Task: estimate the r²SCAN result for TiMoRu3Ir3 in P4mm (on the lattice of TiMoRu3Ni3).
Answer: resistivity from phonons at 300 K (in the basal plane) 10.02 μΩ cm, resistivity from phonons at 300 K (along c) 16.58 μΩ cm, electron-phonon coupling constant λ 0.447 and electrons' mean free path at 300 K 8.054 nm

Q: What does r²SCAN give for Au2PdIn in I-4m2?
A: The resistivity from phonons at 300 K (in the basal plane) is 11.42 μΩ cm, the resistivity from phonons at 300 K (along c) is 8.032 μΩ cm, the electron-phonon coupling constant λ is 0.439 and the electrons' mean free path at 300 K is 10.12 nm.

Q: What does r²SCAN give for CoPtSi4 in P4/mmm (at 12 GPa)?
A: The resistivity from phonons at 300 K (in the basal plane) is 13.24 μΩ cm, the resistivity from phonons at 300 K (along c) is 16.04 μΩ cm, the electron-phonon coupling constant λ is 0.383 and the electrons' mean free path at 300 K is 11.83 nm.

Task: estimate the r²SCAN result for trigonal Ta3HfC2N2 in P3m1.
Answer: resistivity from phonons at 300 K (in the basal plane) 59.23 μΩ cm, resistivity from phonons at 300 K (along c) 60.48 μΩ cm, electron-phonon coupling constant λ 0.779 and electrons' mean free path at 300 K 2.761 nm